Compound  Symmetry  System  Method  Remark  Cell volume per atom [Å3/atom]
monoclinic Zn$_{2}$Ta$_{2}$CrO$_{8}$  C2/c, monoclinic  -  PBE+U  -  12
tetragonal GaGe  I-4m2, tetragonal  -  MACE-MPA-0 (machine-learned potential)  -  19
MgP2TiS6  C2  -  PBE+D3(BJ)  not the ground state  20
trigonal CdZnTe$_{2}$  P3m1, trigonal  -  PET-OMat-S (machine-learned potential)  -  33
hexagonal InGaS$_{2}$  P-6m2, hexagonal  -  PBE+D3(BJ)  -  24
tetragonal ScBa$_{2}$NbO$_{6}$  P4/mmm, tetragonal  (001) biaxial strain, ε = +1.5%  DFT-PBEsol  -  14
monoclinic NiAl$_{7}$  C2/m, monoclinic  (001) biaxial strain, ε = -1.5%  MACE-MPA-0 (machine-learned potential)  -  15
NaLaZr2O6  Pmma  -  DFT-PBE  -  14
cubic Au$_{4}$PbBi  F-43m, cubic  -  DFT-PBE  -  22
ordered In0.5Ga0.5AlO3  R3  +1% uniaxial strain parallel to [0001]  PET-OMAD-S (machine-learned potential)  -  10
monoclinic AlB$_{2}$N$_{3}$  Cm, monoclinic  +1% uniaxial deformation along [001]  DFT-PBE  -  9
Ca2TiZrO6  P4/mmm  at 8 GPa  rigid-ion Morse (force field)  -  12